WC run on Ga4P3Sb in P3m1 finished: volume = 22.5 Å³/atom